First-principles data

Calculations on a (001)-oriented surface of Ga3CuP2Se2 (space group P-4m2) with r2SCAN+rVV10 yield an ionization energy of 5.94 eV.

With r²SCAN, we obtain for SnPdRh (space group Pnma) a net moment of 0.00 μB/atom.

With MPB, on r2SCAN with the gap of HSE06, we obtain for CdKGeAs2 (space group P-1) a least pitch of two waveguides at 1310 nm of 926 nm.

With r²SCAN, we obtain for a (20-1)-oriented surface of Dy2BC (space group C2/m) a surface energy of 0.76 J/m2.

Calculations on In4Bi2S9 (space group P-3c1) with HSE06 yield an energy of formation of -0.51 eV/atom.

Calculations on AlSr3Sb3 (space group Cmce) with HSE06 yield a calculated least direct gap of 1.03 eV. Measurements on it find a band gap of 0.7 eV.

Calculations on spinel SnInCuS4 (space group Imma) with Kwant, on bands from HSE06 with spin-orbit coupling (remark: for an indirect gap, without phonons) yield a peak forward tunnelling current of -4.55 log₁₀ of A/cm², a tunnelling resistance at zero bias of 2.3 log₁₀ of Ω cm² and a tunnelling current at a reverse bias of 0.3 V of 3.4 log₁₀ of A/cm².

Calculations on ordered MgSe0.75S0.25 (space group R3m) with strained cells' stresses (r2SCAN) yield a longitudinal modulus, as AMSET was given it of 76 GPa.

With r2SCAN+rVV10, we obtain for Li2CuSn2 (space group I41/amd) a density of 5.64 g/cm³, an energy above competing phases of -43 meV/atom, a cohesive energy of 3.19 eV/atom and a states at Fermi level of 0.26 per eV per atom.

With r²SCAN, we obtain for a (102)-oriented surface of SnGa2Te (space group I-42d) a surface energy of 0.53 J/m2.

Calculations on chalcopyrite SnZnP2 (space group I-42d) (carriers: electrons) with HSE06 with spin-orbit coupling where it matters, over all directions yield a mean electron mass of 0.12 m_e.

With r2SCAN+rVV10, we obtain for Sn4Hf5 (space group P63/mcm) a density of 11.84 g/cm³, an energy above competing phases of -34 meV/atom, a cohesive energy of 5.75 eV/atom and a states at Fermi level of 0.41 per eV per atom.

Calculations on CaRbAs (space group P4/nmm) with r2SCAN+rVV10 yield a net moment of 0.00 μB/atom.

Calculations on CoHf2 (space group Fd-3m) with r²SCAN yield an energy of formation of -0.19 eV/atom.

With r²SCAN, we obtain for YLi4Ge2 (space group P42/mnm) a density of 3.52 g/cm³, an energy above competing phases of 39 meV/atom, a cohesive energy of 3.13 eV/atom and a states at Fermi level of 0.33 per eV per atom.

With r²SCAN, we obtain for a (10-10)-oriented surface of In3Pt2Sc3 (space group P-62m) a work function of 4.01 eV.